Computed values

Formula	Space group	Theory	Result
monoclinic RhNiNa2O4	P2/m	r²SCAN+U	atomic volume 10.5 Å³/atom
orthorhombic Cu3MgSi2	Immm	r²SCAN	unscreened plasma frequency 5.53 eV; rms band velocity at the Fermi level 7.71 ×10⁵ m/s; ρ0λ product 12.8 ×10⁻¹⁶ Ω m²; lowest Drude plasma frequency 4.95 eV; maximum plasma frequency 6.43 eV; ρλ product along the best axis 9.62 ×10⁻¹⁶ Ω m²
triclinic C22H30CuN4O14S2	P-1	r²SCAN+rVV10	magnetic moment on the copper atom 0.64 μB
orthorhombic AgY	Pnma	r²SCAN	reflectivity (450 nm) 46 %; reflectivity (550 nm) 50 %; reflectivity (633 nm) 56 %; reflectivity (650 nm) 57 %